formula	system	method	remark	result
α-cristobalite SiO<sub>2</sub>(101) surface with 4.9 NH<sub>2</sub> groups per nm²	etch step (*O)3Si(NH2) + HCl(g) → (*O)2SiCl(NH2) + *OH (HCl breaking the Si-O back bond), 1.63 nm² supercell	r2SCAN+rVV10	the surface is metastable, as it has a lower form	ZPE correction to E<sub>TS</sub> (referenced to the separated reactants) 0.15 eV; zero-point energy difference, product minus isolated reactants 0.14 eV
the reaction AlH2I* → AlH2* + I* on Al-terminated NiAl(100)	-	harmonic transition-state theory on optB88-vdW//rev-vdW-DF2	the same calculation in rev-vdW-DF2 missed its lab check on barriers	200 °C forward rate constant, log10(k/s⁻¹) 11.8; 300 °C forward rate constant, log10(k/s⁻¹) 11.9; 400 °C forward rate constant, log10(k/s⁻¹) 11.9; log10 of the backward rate constant in site⁻¹ s⁻¹ at 300 °C and unit coverages 8.2; log10 of the reaction probability per gas-surface collision at 300 °C 0.0
single Br atom on free-standing graphene with a divacancy whose 4 edge carbons are substituted by O	-	HSE06-D3(BJ) on r2SCAN+rVV10 geometries	r2SCAN+rVV10 missed the one such barrier measured; bonds of the sheet break open; the atom probably desorbs more easily than it passes; partly strain, at r2SCAN+rVV10's lattice constant	sheet-crossing barrier E<sub>b</sub> referenced to the landing site 3.21 eV
a Ge dangling bond (backed by two Si and one Ge) with N in place of the Ge near the interface of SiO2 on relaxed Si0.5Ge0.5(001)	1.4 Å into the Si0.5Ge0.5 from interface 1	TASK	one site in one model; one charge is only metastable; the same calculation in HSE06 missed its lab check	E<sub>t</sub> − E<sub>v</sub> (0/-1), Si<sub>0.5</sub>Ge<sub>0.5</sub> 0.97 eV; E<sub>t</sub> − E<sub>v</sub> (-1/-2), Si<sub>0.5</sub>Ge<sub>0.5</sub> 1.09 eV
excess Ni atom dissolved in OSG (SiCOH) with 1 methyl : 3 Si	in the 0 charge state, mean over the most stable site of each cell	PBEsol on r2SCAN geometries	not checked against measurements; the glass is a bond-switching model	E<sub>sol</sub> (ref. bulk Ni) 2.89 eV; solution energy relative to a free nickel atom -2.56 eV
Ta-substituted α-Ga<sub>2</sub>O<sub>3</sub> (R-3c, 1.56% Ta on the Ga site, 6.5×10²⁰ cm⁻³)	periodic array of neutral dopants, undoped r2SCAN lattice, site symmetry 1, no SOC	LAK on r2SCAN geometries	not checked against measurements; another form is close in energy, and other methods may prefer it; one dopant per cell can't show mixed charge states	number of conduction electrons per impurity atom 1
gas-phase formation of W(CH<sub>3</sub>)<sub>3</sub>(OH)<sub>3</sub> and CH<sub>4</sub> from W(CH<sub>3</sub>)<sub>4</sub>(OH)<sub>2</sub> and H<sub>2</sub>O by protonolysis	-	transition-state theory with Eckart tunneling on PBE0-D3(BJ)//ωB97X-D3(BJ)	the same calculation in ωB97M-V missed its lab check on rates	log₁₀ of the rate coefficient in cm³ molecule⁻¹ s⁻¹ at 100 °C in the high-pressure limit -22.1; log₁₀ of the rate coefficient in cm³ molecule⁻¹ s⁻¹ at 200 °C in the high-pressure limit -20.5; log₁₀ of the rate coefficient in cm³ molecule⁻¹ s⁻¹ at 300 °C in the high-pressure limit -19.4; log₁₀ of the rate coefficient in cm³ molecule⁻¹ s⁻¹ at 400 °C in the high-pressure limit -18.5
aqueous reaction of water with the SiGe model cluster Ge(SiH<sub>3</sub>)(OH)<sub>2</sub>-SiH<sub>3</sub> that breaks the Ge–Si bond	6 additional explicit water molecules, pure water, direct pathway without an adduct	LC-ωPBE-D3(BJ)/SMD//B3LYP-D4	this method missed its lab check; in ωB97M-V/SMD it lies below a neighboring minimum, so is no barrier from that side	free energy at 25 °C of the second activated complex (2 hydrogen transfers) relative to the sum of the individual reactant free energies 147.3 kJ mol⁻¹
inward diffusion of Cl at the Si/Ti-terminated C54-TiSi2(131) surface	axes a < b < c, 1.4 Cl atoms/nm², from its most stable site on the surface to that 2.15 to 4.3 Å deep	BEEF-vdW on rescaled rev-vdW-DF2 geometries	not checked against measurements; the saddle leads to a state with a displaced host atom	overall activation energy (no ZPE) 6.90 eV
gas-phase ligand exchange Mo((CH3)3CN)2Cl2 + AlH3 → MoH((CH3)3CN)2Cl + AlH2Cl	-	r2SCAN-D4//ωB97X-D3(BJ)	not checked against measurements	enthalpy change from reactants to products at 298 K -33.5 kJ mol⁻¹
a-InGaZnO (In:Ga:Zn = 1:4:1)	Zn atom (neighbours O at 1.89, 1.89, 1.97 and 2.09 Å; nearest metal Zn at 2.74 Å), melt-quench model no. 8, without defects	HSE06 ΔSCF on r2SCAN geometries	not checked against measurements; a learned potential made the glass	Zn 2p BE shift vs. mean Zn BE of the defect-free film -0.25 eV
amorphous indium-zinc oxide (1:2 In:Zn)	Zn atom (bonded to 4 O at 1.97 to 2.04 Å), melt-quench model no. 5, without defects	r2SCAN meta-GGA	such values missed their lab check; a learned potential made the glass	zinc-67 quadrupolar coupling C_Q 21.1 MHz; quadrupolar asymmetry parameter η<sub>Q</sub> 0.79
N/Mo(100) at a coverage of 15.2 atoms/nm²	recoil ejection of N from the surface, PKA: outermost N with 3 N–Mo bonds to the surface, direction: outward normal, cell: 0.79 nm², temperature: 0 K	RPBE on r2SCAN geometries	the same calculation in r2SCAN missed its lab check on differences between elements' cohesive energies	single-point removal energy of neutral N with no geometry optimization 7.55 eV
H/Si(111) (H-capped everywhere but the reacting site)	band of the bend of SiH bonded to three Si (2 modes per cell) at the reacting site after the step SiH4(g) → SiH3* + H* (at two neighbouring top atoms (bare Si and bare Si)), 1.2 nm² supercell	GGA-PBEsol	not checked against measurements; the product may have lower forms	IR intensity per cell with the field normal to the surface 0.0 km/mol
amorphous indium-gallium oxide (3:1 In:Ga)	O atom (bonded to 4 In; 2.59 Å from the defect) at interstitial H (charge -1; as H on metal; nearest metals In at 1.9 Å, In at 2.0 Å, Ga at 2.7 Å, In at 3.2 Å and In at 3.2 Å)	LAK on r2SCAN geometries	such values missed their lab check; a learned potential made the glass; usually not the lowest form at this charge; includes a lasting rearrangement of the glass	¹⁷O C_Q 2.51 MHz
orthorhombic (Pca2_1) ZrO<sub>2</sub>(001) ferroelectric capacitor with Mo(110) electrodes at zero bias	8 cation planes thick, bcc Mo strained to fit the film, abrupt single-domain model, polarization counted from cubic fluorite, with 1/2 F added for each outermost cation at its top interface, polarized toward the top interface	LDA on r2SCAN+rVV10 geometries	not checked against measurements	electron barrier shift ΔΦ<sub>e</sub> at the upper interface (nonstoichiometric minus stoichiometric) 0.16 eV